Within GLLB-SC, ordered Ba0.5Sr0.5HfO3 [P4/mmm, #123] (under uniaxial strain of +2% in the [110] direction, other dimensions fixed) (remark: doubtful) is found to have a directionally averaged hole effective mass (harmonic mean) of 1.393 m0. GeSiCSn [Cm] (at 5 GPa) was studied in DFT (PBEsol), where its density of electronic states g(E) within roughly 0.2 eV on either side of the Fermi level equals 0.325 states/eV per atom. GaAl2Sb3 [P3m1, #156] was studied in SevenNet-0 (machine-learned potential), where its bulk modulus equals 47 GPa. MoFeB2 [I41md, #109] was studied in DFT-LDA, where its net spin moment equals 0.42 μB/atom. ordered Hf0.25Zr0.25Ti0.5N [Pmmm, #47] (+1.6% biaxial strain in (010), no Poisson relaxation) was studied in DFT (PBEsol), where its density of electronic states g(E) within roughly 0.2 eV on either side of the Fermi level equals 0.413 states/eV per atom, its strain energy per atom equals 11.22 meV atom⁻¹ and its mean biaxial stress (tension positive) equals 10.15 GPa. 8H-ZnS (initialized in form 1 of P63mc) was studied in HSE06@PBE, where its calculated lowest direct bandgap equals 3.175 eV. Experiment gives ZnS (P63mc) a band gap of 3.83 eV (8H). Within LAK, Li2SbNbO6 [R-3, #148] (remark: doubtful: it includes the strain energy of another functional's geometry) is found to have a formation energy per atom of -2.35 eV atom⁻¹. Within DFT (PBE), HfSi3O8 [C2/m] is found to have a ⟨d⟩ from the Hf site to its 6 NNs of 2.047 Å. Within DFT (PBE), Cd4Zn2Se3Te3 [Cm] (-3.6% uniaxial strain along [010], other dimensions held) is found to have a calculated VBM–CBM gap of 0.39 eV. ordered Mg0.5Cd0.5S [P3m1, #156] (under uniaxial strain of +1% in the [1-100] direction, other dimensions fixed) was studied in HSE06@PBE, where its calculated VBM–CBM gap equals 2.79 eV. Within DFT (PBEsol), hexagonal close-packed Ru ((0001) in-plane biaxial strain of -0.5%) is found to have an εzz (z normal to the (0001) plane) of 0.278 %. Within DFT (PBE), Ta3N5 [Cmcm] (-2.4% biaxial strain in the (001) plane) is found to have a calculated VBM–CBM gap of 1.08 eV.